DFT results

Formula	Symmetry	Functional	Cl 3p PDOS per atom integrated over occupied states	Occupied Cl 3p band center relative to the valence band maximum [eV]
LiTlPbCl6	P-31c, No. 163	r2SCAN+rVV10	5.5	-1.73